Simulation summary

We ran DFT (r2SCAN) on Mn4As2S (I-4m2) and found that its magnetic moment per atom is 0.00 μB/atom.

We ran DFT (PBEsol) on Cr₂FeSe₅ (Cmcm) and found that its ΔE_f is -0.41 eV atom⁻¹.